Calculated properties

[DFT-PBEsol] Hf6Si2P [P-62m]: frequency of the lowest Γ-point optical mode (negative values denote imaginary frequencies) = 104.3 cm-1
[SevenNet-l3i5 (machine-learned potential)] Ir3Se2Te4 [C2/m]: frequency of the lowest Γ-point optical mode (negative values denote imaginary frequencies) = 47.55 cm-1
[DFT-PBEsol] Y2GaTe [R-3m]: frequency of the lowest Γ-point optical mode (negative values denote imaginary frequencies) = 122.2 cm-1
[PET-MAD-S 1.6 (machine-learned potential)] Fr3OI [P6_3/mmc]: frequency of the lowest Γ-point optical mode (negative values denote imaginary frequencies) = 16.61 cm-1
[DFT-PBEsol] Mn4AlSnC2 [P-6m2] (remark: not the ground state): frequency of the lowest Γ-point optical mode (negative values denote imaginary frequencies) = 83.92 cm-1
[PET-OMat-S (machine-learned potential)] LaAlWO6 [P312]: frequency of the lowest Γ-point optical mode (negative values denote imaginary frequencies) = 105.1 cm-1
[DFT-PBEsol] Sr2Pt4Si3 [I-4m2]: frequency of the lowest Γ-point optical mode (negative values denote imaginary frequencies) = 60.58 cm-1
[DFT-PBEsol] MgPb2S3 [P-3m1]: frequency of the lowest Γ-point optical mode (negative values denote imaginary frequencies) = 49.64 cm-1
[DFT-PBEsol] Fe3Ga2 [R-3m]: frequency of the lowest Γ-point optical mode (negative values denote imaginary frequencies) = 160.3 cm-1
[DFT-PBEsol] SnTiO3 [P21/m]: frequency of the lowest Γ-point optical mode (negative values denote imaginary frequencies) = 47.51 cm-1
[MACE-MPA-0 (machine-learned potential)] Y3Pt2Ni [P2_1/m]: frequency of the lowest Γ-point optical mode (negative values denote imaginary frequencies) = 48.53 cm-1
[MACE-MPA-0 (machine-learned potential)] Mo2RuCu [P4mm]: frequency of the lowest Γ-point optical mode (negative values denote imaginary frequencies) = 19.52 cm-1
[DFT-PBEsol] FePt2Ni [I-4m2]: frequency of the lowest Γ-point optical mode (negative values denote imaginary frequencies) = 133.8 cm-1
[DFT-PBEsol] Sc2AuAl3 [P6_3/mmc]: frequency of the lowest Γ-point optical mode (negative values denote imaginary frequencies) = 64.74 cm-1
[N12] LiRhSe2 [P-3m1]: frequency of the lowest Γ-point optical mode (negative values denote imaginary frequencies) = 180.7 cm-1
[DFT-PBEsol] Sc3ZnAl3Si2 [P-62m]: frequency of the lowest Γ-point optical mode (negative values denote imaginary frequencies) = 147.3 cm-1